Simulation summary

r2SCAN+rVV10 run on LaSb5O12 (R-3m), Pb_Sb (6-fold site), site fraction 1/10 finished: energy of substitution = 4.38 eV
PBEsol run on potassium hexafluoroarsenate (KAsF6) (C2/m), (001) surface plane, film thickness 12.6 Å finished: electron affinity (EA) = 4.16 eV
r2SCAN run on In3Ga3S8 (Imm2), neutral In vacancy (4-fold site), 28-atom cell, from the pure elements finished: defect formation enthalpy ΔH_f = -0.62 eV
r2SCAN run on MnNi2Al3, (110) thin film, slab thickness of about 8 Å finished: electronic density of states near the Fermi level (within about 0.2 eV) = 0.399 states/eV per atom, spin polarization ratio near the Fermi energy = -13.24 %, largest single-site spin moment (m_max) = 3.728 μB
PBEsol run on fluorite calcium fluoride, Zr_Ca, site fraction 1/8 finished: total magnetic moment per cell = 2 μB, largest single-site spin moment (m_max) = 1.051 μB
r2SCAN run on GaSF (P3m1) (remark: doubtful: it includes the strain energy of another functional's geometry) finished: formation enthalpy = -1.61 eV atom⁻¹
MACE-MPA-0 (machine-learned potential) run on Sc5SiSe4S (C2/m) finished: bulk modulus B_0 = 63 GPa
PBEsol run on Fe13Si2 (C2/m), (100) surface plane, film thickness 11.3 Å finished: ⟨d_NN⟩ = 2.360 angstrom, slab thickness between the outermost nuclei = 10.62 angstrom, min. internuclear distance = 2.268 angstrom